Simulation summary

1. H2S on Ir(111) precovered with 0.25 ML O in fcc sites, (2×2) cell, coverage 0.98 × 10¹⁴ cm⁻², molecular state: vdW-DF2 shortest bond from adsorbate S to surface Ir 2.46 Å